Computed values

Calculations on VO [Pmmn, No. 59] with r2SCAN yield a minimum spin-wave velocity of 23 km s⁻¹.
With r2SCAN, we obtain for WCuBa2O6 [I4/mmm, No. 139] a minimum spin-wave velocity of 1.8 km s⁻¹.
With r2SCAN, we obtain for Ba2LaCu3O6 [P4/mmm] a minimum spin-wave velocity of 9.9 km s⁻¹.
With r2SCAN, we obtain for MnCs2Po2 [Ibam, No. 72] a minimum spin-wave velocity of 0.36 km s⁻¹.
Calculations on CoLuH3 [Cmcm, No. 63] with r2SCAN yield a minimum spin-wave velocity of 9.1 km s⁻¹.
Calculations on NaTlMoBr6 [P-31c] with r2SCAN+U+rVV10 yield a minimum spin-wave velocity of 7.7 km s⁻¹.
With r2SCAN, we obtain for RuAsO4 [I41md] a minimum spin-wave velocity of 4.6 km s⁻¹.
With r2SCAN, we obtain for CuY2O4 [Cmce, No. 64] a minimum spin-wave velocity of 1.2 km s⁻¹.